Crystal & Symmetry & measured & Method & Computed E$_g$ [eV] \\
\hline
wadeite-type Rb$_2$SnSi$_3$O$_9$ & - & - & DD-RSH-CAM with spin-orbit coupling & 8.55 \\
In$_{15}$IrO$_{24}$ & R$\bar{3}$ & - & HSE & 1.05 \\
W$_3$TeS$_5$ & P31m & - & HSE & 1.18 \\
γ-P$_3$N$_5$ & - & P3N5 (amorphous): optical gap 5.1 eV (film, approximate value) & DD-r²SCANH & 4.90 \\
LiCa$_4$YMg$_2$S$_8$ & C2/m & - & r²SCAN & 2.78 \\
β-PdBi & - & band gap 0 eV (orthorhombic, a metal, no gap) & r²SCAN & 0.00 \\
NaMgScGe$_2$Se$_6$ & P312 & - & HSE & 2.41 \\
Sr2Al2C2O & R-3m & - & HSE & 1.43 \\
InSe3 & P1 & - & G0W0 with spin-orbit coupling & 1.60 \\
TlBa$_6$Lu$_2$Ta$_3$O$_{18}$ & C2/m & - & HSE & 4.29 \\
Mg2HgCdS4 & I-42m & - & HSE & 2.59 \\
Li$_2$Ca$_5$(CO$_3$)$_6$·2H$_2$O & Pc & - & HSE06+D3 & 7.01 \\